Computed values

| Crystal | Case | Functional | Remark | XPS chemical shift ΔEb of the In 3d level relative to its mean in the defect-free film [eV] |
|---|---|---|---|---|
| InGaZnO4 (amorphous, low density, 5.24 g/cm³) | In atom (neighbours O at 2.07, 2.14, 2.16, 2.20, 2.28 and 2.60 Å; nearest metal Ga at 2.88 Å; 3.92 Å from the defect) at an O vacancy (charge +2; the missing O was bonded to 1 In, 1 Ga and 1 Zn; nearest metals Zn at 2.2 Å, Ga at 3.0 Å, Zn at 3.4 Å, In at 3.4 Å and Zn at 3.4 Å) | r²SCAN ΔSCF | not checked against measurements; a learned potential made the glass; the structure isn't a minimum in HSE06; includes a lasting rearrangement of the glass; without the cell's charged background, about 0.2 eV higher per unit of positive charge | 0.34 |
| amorphous In-Ga-Zn-O (In:Ga:Zn = 3:1:2) | In atom (neighbours O at 2.04, 2.15, 2.16 and 2.29 Å; H at 1.85 Å; nearest metal In at 3.22 Å; 1.85 Å from the defect) at an O vacancy holding one H (charge +1; as H on metal; the missing O was bonded to 2 In, 1 Ga and 1 Zn; nearest metals In at 2.0 Å, In at 2.2 Å, Ga at 2.3 Å, Zn at 2.9 Å and Ga at 3.3 Å) | r²SCAN ΔSCF | not checked against measurements; a learned potential made the glass; without the cell's charged background, about 0.2 eV higher per unit of positive charge | 0.03 |